Simulation summary

orthorhombic ZrNbTi2Si4 in Pmmm, under 2.5 GPa by vdW-DF-cx => theoretical bandgap 0.00 eV